Mg₂Ti₂CO₃ in R-3m; DFT (PBEsol); calculated density: 4.43 g/cm3; electronic density of states at the Fermi level N(EF): 0.26 per eV per atom
Li₂SO₄·H₂O in P2₁; r2SCAN+rVV10; calculated density: 2.15 g/cm3; energy relative to competing phases: -6 meV/atom; energy of cohesion: 4.30 eV/atom [observed: density = 2.06 g/cm³ (monoclinic)]